orthorhombic Cu2CdSiSe4 (space group Pmn2_1, No. 31), Ru-for-Cd substitution, substituted fraction x = 1/4 by PBEsol => substitutional energy 2.9 eV
tetragonal Fr4HfTe4 (space group I-42m, No. 121) by r²SCAN => hole eff. mass (directional harmonic avg.) 1.544 m₀
ScPd4ZnIn2 (space group Immm) by PBEsol => formation energy from the elements -0.7 eV per atom
tetragonal ZrSn3O8 (space group I-42m, No. 121) by LDA => cell volume per atom 11 Å3/atom
orthorhombic ordered Cs0.75Na0.25Te (space group Immm, No. 71), (010)-oriented surface, 16.1 Å thin film by r2SCAN+D3(BJ) (remark: doubtful: it includes the strain energy of another functional's geometry) => γ_surf 0.4 J/m^2
SrAuP (space group Cmc21) by r²SCAN => lowest q = 0 optical phonon frequency ν_opt (minus sign if imaginary) 26.89 cm^-1
Y4RuPt3 (space group P4/mmm) by optPBE-vdW (remark: doubtful: it includes the strain energy of another functional's geometry) => formation energy from the elements -1.1 eV per atom
rhombohedral Ga4AlN2P3 (space group R3m, No. 160), (11-20)-oriented surface, 3.6 Å thin film by optB88-vdW => valence band maximum below the vacuum level 6.0 eV
Ca3PBr3 (space group Pm-3m) by PBEsol => elastic tensor component C44 18.67 GPa, ν_VRH 0.234
monoclinic Pb3S2Se (space group P2_1/m, No. 11) by r²SCAN => cell volume per atom 28 Å3/atom
hexagonal VIr3 (space group P6_3/mmc, No. 194) by PBEsol => elastic tensor component C33 708.5 GPa, elastic tensor component C44 176.4 GPa, ν_VRH 0.252, isotropic aggregate V_P 5.772 km s⁻¹, speed of sound (shear waves, polycrystal) 3.322 km s⁻¹, θ_D from the mean sound velocity 459.9 K
tetragonal RbMgAgTe2 (space group I-4m2, No. 119), (100)-oriented surface, 9.0 Å thin film by SOGGA => valence band maximum below the vacuum level 4.2 eV